First-principles data

hexagonal CoNiCu<sub>2</sub> in P-6m2, double counting: fixed, bands: r2scan, kelvin: 600 / r2SCAN+DMFT at 600 K with a fixed double counting (remark: with mostly assumed scattering) / paramagnetic DMFT electronic thermal conductivity at 600 K 39.5 W/m-K
rhombohedral TiVFe<sub>4</sub>Si<sub>2</sub> in R-3m, double counting: fixed, bands: r2scan, kelvin: 600 / r2SCAN+DMFT at 600 K with a fixed double counting (remark: with mostly assumed scattering) / paramagnetic DMFT electronic thermal conductivity at 600 K 5.2 W/m-K
tetragonal V<sub>2</sub>Co<sub>3</sub>Sn<sub>2</sub> in I4/mmm / r2SCAN+DMFT at 600 K with a fixed double counting (remark: with mostly assumed scattering) / paramagnetic DMFT electronic thermal conductivity at 600 K 16.7 W/m-K
rhombohedral Cu<sub>3</sub>GeO<sub>4</sub> in R3m, double counting: following, bands: r2scan, kelvin: 600 / r2SCAN+DMFT at 600 K (remark: with mostly assumed scattering) / paramagnetic DMFT electronic thermal conductivity at 600 K 1.6 W/m-K
FeNiB2 in Pmc21, double counting: fixed, bands: r2scan, kelvin: 600 / r2SCAN+DMFT at 600 K with a fixed double counting (remark: with mostly assumed scattering) / paramagnetic DMFT electronic thermal conductivity at 600 K 9.4 W/m-K
hexagonal ScCoSn in P-62m, double counting: fixed, bands: r2scan, kelvin: 600 / r2SCAN+DMFT at 600 K with a fixed double counting (remark: with mostly assumed scattering) / paramagnetic DMFT electronic thermal conductivity at 600 K 18.0 W/m-K
Fe3PdAs8 in P2/m / r2SCAN+DMFT at 600 K with a fixed double counting (remark: with mostly assumed scattering) / paramagnetic DMFT electronic thermal conductivity at 600 K 5.9 W/m-K
tetragonal MnFeN<sub>2</sub> in P-4m2, double counting: fixed, bands: r2scan, kelvin: 600 / r2SCAN+DMFT at 600 K with a fixed double counting (remark: with mostly assumed scattering) / paramagnetic DMFT electronic thermal conductivity at 600 K 12.8 W/m-K
orthorhombic Zr<sub>2</sub>VCo in Pnma, double counting: fixed, bands: r2scan, kelvin: 600 / r2SCAN+DMFT at 600 K with a fixed double counting (remark: with mostly assumed scattering) / paramagnetic DMFT electronic thermal conductivity at 600 K 16.7 W/m-K
rhombohedral TiMn<sub>20</sub>Si<sub>7</sub> in R-3, double counting: fixed, bands: r2scan, kelvin: 600 / r2SCAN+DMFT at 600 K with a fixed double counting (remark: with mostly assumed scattering) / paramagnetic DMFT electronic thermal conductivity at 600 K 14.3 W/m-K
9R-barium ruthenate in R-3m, double counting: fixed, bands: r2scan, kelvin: 600 / r2SCAN+DMFT at 600 K with no U on the anions and a fixed double counting (remark: with mostly assumed scattering) / paramagnetic DMFT electronic thermal conductivity at 600 K 6.2 W/m-K